Simulation summary

| crystal | space group | system | method | remark | result |
|---|---|---|---|---|---|
| tetragonal Ta2CuAl5 | #123 | neutral copper on the tantalum site (next to 8 Al and 4 Cu), 32-atom cell | PBEsol | - | DOS near E_F (about ±0.4 eV) 0.410 states/eV per atom |
| tetragonal Mg5Pd4Ni | #123 | - | r2SCAN | - | DOS near E_F (about ±0.4 eV) 0.335 states/eV per atom |
| AgAlTe2 | I-42d | Hf substituting for Ag, 1 in 10 | r2SCAN | doubtful: the moment doesn't fit the electron count, so bands are partly filled on this k-mesh | net spin magnetisation per cell 2.75 μ_B; maximum local spin moment 1.097 μ_B |
| tetragonal CuZr2Sb3 | #115 | arsenic dopant on an antimony site (8-fold site), 1 in 12 | LDA | - | DOS near E_F (about ±0.4 eV) 0.536 states/eV per atom |
| WMo2C3 | P-62m | N substituting for C, 1 in 18 | r2SCAN | - | DOS near E_F (about ±0.4 eV) 0.164 states/eV per atom |
| trigonal Y3Sc2InN6 | #164 | neutral scandium on the yttrium site (site 1 of 2), 36-atom cell | r2SCAN | - | average outward displacement of the defect's nearest neighbors -0.073 Å; greatest distance moved by any host atom 0.083 Å |
| Ti4Pt4GeSi3 | R3m | neutral Ti vacancy (site 1 of 4), 36-atom cell, from the pure elements | MACE-MPA-0 (machine-learned potential) | - | defect formation energy 2.9 eV |
| monoclinic VPt4Pd2 | #12 | neutral vanadium on the palladium site, 28-atom cell | r2SCAN+SOC | - | DOS near E_F (about ±0.4 eV) 0.944 states/eV per atom |